Calculations on the (11-20) surface of Cu2InAlO4 (R-3m) (6.1 Å film) with PBEsol yield a ⟨d$_{NN}$⟩ of 1.859 Å, a distance between the top and bottom atomic planes of the slab of 5.003 Å and a shortest interatomic distance of 1.801 Å.
With PBE, we obtain for GeSi2O6 (C2) a lattice constant a of 8.806 Å, a lattice parameter b of 5.004 Å and a cell length c of 5.576 Å.
Calculations on a Fe$_{2}$CaPAs(100) slab (I4mm) (3.8 Å slab) with PBE (remark: doubtful: it includes the strain energy of another functional's geometry) yield a surface energy σ of 1.62 J m-2.
Calculations on Sn substituting for Ge in B20 CoGe (P213) (1 in 16) with PBEsol yield an energy of substitution of 0.90 eV.
As measured, Tc (P63/mmc) has a work function of 4.58 eV (polycrystal). Calculations on the (001) surface of Tc (Fm-3m) (3.9 Å film) with PBE yield a work function Φ of 4.22 eV.
With PBEsol, we obtain for a SnHfO$_{4}$(010) slab (Cmmm) (6.9 Å slab) a CBM depth below vacuum of 5.06 eV.
Calculations on ZnIrHfCa (F-43m) with PBEsol yield a lattice constant a of 6.641 Å, a density of 10.80 g/cm3, a ⟨d$_{NN}$⟩ of 2.876 Å and a shortest interatomic distance of 2.876 Å.
Calculations on Mo at the Ti position (site 1 of 2) in Ti$_{2}$ZrHfN$_{4}$ (I-4m2) (site fraction 1/8) with r2SCAN yield a D(E) averaged from about 0.4 eV below to about 0.4 eV above E$_{F}$ of 0.394 states/eV per atom.
Calculations on a CdNa$_{2}$Cl$_{4}$(010) slab (Pbam) (5.9 Å slab) with HSE06@PBE yield a VBM depth below vacuum of 7.96 eV.
Calculations on Ru$_{3}$CoSi$_{8}$ (Pm-3m) with PBEsol (remark: doubtful: it includes the strain energy of another functional's geometry) yield a ΔE$_{mix}$ vs. Fm-3m CoSi$_{2}$ and Fm-3m RuSi$_{2}$ of -12.46 meV per atom.
In experiments on Na (Im-3m), the work function is 2.75 eV (very pure sample). Calculations on a hcp sodium(0001) slab (12.4 Å slab) with PBEsol yield a work function Φ of 3.04 eV.
In experiments on CsI (Pm-3m), the ionisation energy is 6.4 eV (photoemission threshold). Calculations on a CsCl-type cesium iodide(110) slab (Pm-3m) (16.5 Å slab) with PBE yield a VBM depth below vacuum of 4.94 eV.